First-principles data

Zr2B (R3m, #160) | PET-OMAD-S (machine-learned potential) | atomic volume 16.5 Å³/atom